DFT results

| Crystal | Space group | Case | Theory | Remark | Substitutional energy [eV] |
|---|---|---|---|---|---|
| rhombohedral β-CuCNS | - | Ge_Cu defect, 1/16 substitution | r2SCAN meta-GGA | - | 3.02 |
| Al4 Ni3 Ru1 | P4/mmm, tetragonal | Cu_Ni defect (next to 8 Al and 6 Ni), 1/12 substitution | r2SCAN meta-GGA | - | 0.83 |
| Bi3Sb3S4Te5 | P1 | Si substituting for Bi (next to 3 S and 3 Te), 1 in 6 | rVV10 | doubtful | 0.57 |
| Cd1 Ge2 Na6 | C2/m, monoclinic | In_Cd defect, 1/4 substitution | HSE06 hybrid DFT | - | 0.27 |
| Hf6 Ni1 Te2 | P31m, trigonal | P_Te defect, 1/6 substitution | DFT (PBEsol) | - | -1.34 |
| ordered Hf1.5Ti1.5WSi4 | Pm, monoclinic | In_Si defect (site 8 of 8), 1/16 substitution | vdW-DF2 | doubtful: it includes the strain energy of another functional's geometry | 1.34 |
| Mg3Y2Si3N8 | Pm | Al substituting for Si (site 2 of 2), 1 in 6 | MACE-MPA-0 (machine-learned potential) | - | 0.27 |
| Au1 C1 Ir1 Sr2 | P4/mmm, tetragonal | Ba_Sr defect, 1/12 substitution | MACE-MPA-0 (machine-learned potential) | - | 0.26 |
| WPd7 | I4/mmm | Au substituting for Pd (next to 8 Pd and 4 W), 1 in 28 | DFT (PBEsol) | doubtful: it relaxed to a cell whose proportions differ from the given one's by over 8% | 0.69 |
| As2 Bi1 Se1 Y4 | P2/m, monoclinic | Ta_Y defect (next to 3 As, 2 Bi and 1 Se), 1/16 substitution | r2SCAN+SOC | doubtful: it includes the strain energy of another functional's geometry | 3.97 |
| O1-NiO2 | P-3m1 | Ru substituting for Ni, 1 in 9 | LAK | doubtful: it includes the strain energy of another functional's geometry | -0.07 |
| L12 TaCo3 | Pm-3m | Hf substituting for Ta, 1 in 8 | HSE06 hybrid DFT | - | -0.06 |
| Bi1 Cu1 Sn1 | F-43m, cubic | Sb_Sn defect, 1/8 substitution | MACE-MPA-0+D3(BJ) (machine-learned potential) | - | 0.16 |
| Ge1 O8 Zr3 | I-42m, tetragonal | La_Zr defect (4-fold site), 1/6 substitution | HSE06 hybrid DFT | doubtful: it includes the strain energy of another functional's geometry | 3.91 |
| Ge5Si3C6 | Cm | Bi substituting for Ge (site 4 of 5), 1 in 15 | SevenNet-l3i5 (machine-learned potential) | - | 1.80 |
| In1 Ti2 | I4/mmm, tetragonal | Zr_Ti defect, 1/18 substitution | mBEEF | doubtful: it includes the strain energy of another functional's geometry | 0.12 |